Simulation summary

alpha-quartz SiO2 (space group P3221), Al on Si's site next to interstitial Na / PBE0 (remark: the host may rearrange around Al_Si–Na_i(-2); some electrons of Al_Si–Na_i(-2) may be the host's own; the host may rearrange around Na_i(-1)) / binding energy for Al(Si) (q = -1) + Na(i) (q = -1) -> (Al(Si)–Na(i)) (q = -2) (positive = bound): -0.27 eV
CaCo2P2 (101) surface (space group I4/mmm, tetragonal), terminated by P over Co / r2SCAN / surface formation energy: 1.39 J m⁻²